First-principles data

Cs2GeP4O13 (P-1) by r2SCAN shifted to the HSE06 gap -> 589 nm refractive index along an indicatrix axis inclined at 46° to b 1.59, RI at 589 nm (vibration direction 37° from a) 1.59, refractive index at 589 nm at 23° to the c axis 1.61
CrPdRb2S4 (Fddd) by r2SCAN+rVV10 shifted to the HSE06 gap -> real part of the refractive index for E ∥ a at 589 nm 4.00, RI at 589 nm (along b) 2.32, nc(589 nm) 2.30
InAu2NiO6 (C2/c) by r2SCAN+U shifted to the HSE06 gap -> refractive index at 589 nm normal to the ab plane 2.40, RI at 589 nm (along b) 3.01, real part of the refractive index for E ∥ a at 589 nm 3.10
BaI2·2H2O (C2/c) by r2SCAN shifted to the HSE06 gap -> nc(589 nm) 1.91, RI at 589 nm (along b) 1.93, refractive index at 589 nm normal to the bc plane 1.95